DFT results

compound & space group & method & formation enthalpy [eV/atom] \\
\hline
TlLu$_{7}$Ta$_{8}$O$_{32}$ & C2 & r2SCANh & -3.37 \\
LuYO$_{3}$ & Pnma & r2SCAN meta-GGA & -3.79 \\